Computed values

[DFT (PBEsol)] CaLaAlSi [Amm2]: calculated band-gap energy = 0.00 eV
[DFT (r2SCAN)] hexagonal Ni₃Sn: bulk modulus B = 187 GPa